Calculated properties

Ca4Mg3 (R-3), (21-31) surface / r²SCAN / surface energy 0.6 J/m2
mercury(I) tungstate (Hg₂WO₄) (No. 15), (010) slab / r²SCAN / surface energy 0.2 J/m2
K₆Na₃AlSb₄ (No. 194), (101̄3) slab / r2SCAN+rVV10 (remark: may be polar) / surface energy 0.4 J/m2
disilver sulfide (Ag₂S) (No. 63), (130) slab / r2SCAN+rVV10 / surface energy 0.7 J/m2
La8GaAl7O24 (Pm-3m), (210) surface / r²SCAN (remark: may be polar) / surface energy 2.0 J/m2
andalusite-type Al₂GeO₅, (011) slab / r²SCAN / surface energy 0.8 J/m2
Zr₃Pt₄Sb₄ (No. 121), (100) slab / r²SCAN / surface energy 1.4 J/m2
K₂ZnSnTe₄ (No. 121), (110) slab / r²SCAN / surface energy 0.2 J/m2
ZrBe₈Sn₇As₁₆ (No. 82), (105) slab / r²SCAN / surface energy 0.9 J/m2
columbite calcium metaniobate, (110) slab / r2SCAN+rVV10 / surface energy 1.2 J/m2
CuRhSnS4 (P4122), (211) surface / r²SCAN / surface energy 0.7 J/m2
ordered ZnSe₀.₂₅S₀.₇₅ (No. 215), (210) slab / r²SCAN / surface energy 0.9 J/m2
ScBe5 (P6/mmm), (11-21) surface / r²SCAN / surface energy 2.4 J/m2
Na2CN2 (C2/m), (001) surface / r2SCAN+rVV10 / surface energy 0.5 J/m2
thortveitite-type cadmium pyrovanadate, (111) slab / r²SCAN / surface energy 0.7 J/m2
ordered MgTe₀.₂₅Se₀.₇₅ (No. 166), (011̄2) slab / r2SCAN+rVV10 / surface energy 0.6 J/m2